DFT results

Compound; Space group; Functional; Shortest Ni–Ni bond length [Å]; d_NN(Ca–Ni) [Å]; d_NN(Mg–Ni) [Å]
CaMg2Ni9; R-3m; r2SCAN; 2.38; 2.78; 2.78